Compound	Space group	System	Method	Remark	Result
RbSc2Cl7	#65	biaxially strained by -3% in the (001) plane	DD-PBE0	-	theoretical band gap 4.9 eV
CdAg6Al	P-6m2	-	MACE-MPA-0 (machine-learned potential)	-	bulk modulus 78 GPa
K2YRuO6	#225	-	r2SCAN meta-GGA	-	volume 14 Å³ per atom
Ga3P2As	#186	-	r2SCAN meta-GGA	-	lowest optical phonon at the zone centre (negative if imaginary) 44.59 cm⁻¹; mean lattice thermal conductivity at 300 K 44.06 W/(m K); lattice thermal conductivity across the c axis at 300 K 49.60 W/(m K); lattice thermal conductivity along the c axis at 300 K 32.98 W/(m K); mean lattice thermal conductivity at 300 K with a single isotope of each element 45.71 W/(m K)
Re2CoZn	P4mm	-	GGA-PBEsol	without LO-TO splitting	top optical phonon 236 cm⁻¹
Zr2Pt2GeSn	R3m	-	r2SCAN meta-GGA	without LO-TO splitting	top optical phonon 233 cm⁻¹
RbLiSO4	F-43m	-	vdW-DF2	-	bulk modulus 43 GPa
Pt2InF8	C2/m	+3% biaxial strain in the (010) plane, other dimensions held	r2SCAN meta-GGA	-	theoretical band gap 0.0 eV
Y2LuInO	#123	-	GGA-PBEsol	-	elastic constant C33 177.5 GPa; elastic constant C44 56.36 GPa; Drude plasma energy (mean over directions) 4.002 eV; Drude plasma energy (in the basal plane) 4.093 eV; Drude plasma energy (along c) 3.812 eV; resistivity times mean free path, ρλ (mean over directions) 14.33 10⁻¹⁶ Ω m²
BaCuYSe3	#11	-	GGA-PBEsol	-	shear modulus (Hill average) 28.28 GPa; Young's modulus (Hill average) 71.22 GPa; Poisson's ratio (Hill average) 0.259; longitudinal speed of sound in a polycrystal 3.938 km/s; transverse speed of sound in a polycrystal 2.245 km/s
CdPbBi2	I-42d	-	SCAN	doubtful: it includes the strain energy of another functional's geometry	energy of formation 0.1 eV per atom
Zr2InN MAX phase	-	uniaxial [0001] strain of +1.5%	PET-OMat-S (machine-learned potential)	without LO-TO splitting	top optical phonon 502 cm⁻¹
Ta2NiIrPt2Zn2	#21	biaxially strained by +1.6% in the (001) plane	rev-vdW-DF2	-	density of states within about 0.2 eV of the Fermi level 0.626 states/eV per atom
Li6NO5I	#216	-	GGA-PBEsol	-	elastic constant C44 34.15 GPa; Poisson's ratio (Hill average) 0.248; longitudinal speed of sound in a polycrystal 5.848 km/s; transverse speed of sound in a polycrystal 3.387 km/s; elastic Debye temperature 507.5 K
Cs2K2Cd4AsP3	#8	at p = 0.5 GPa	r2SCAN meta-GGA	without LO-TO splitting	top optical phonon 300 cm⁻¹
PdSn2	#225	-	GGA-PBEsol	-	highest zone-centre vibration of the computed cell 166.5 cm⁻¹